DFT results

Mg2VBr6 (No. 12), 2D sheet, N = 2 layers | HSE06+D3(BJ) | ionisation energy 6.50 eV